DFT results

| formula | symmetry | method | PBE-calculated average band spin splitting at the Fermi energy [meV] |
|---|---|---|---|
| trigonal ZrHfBCl2 | P3m1 | PBE with spin-orbit coupling | 49 |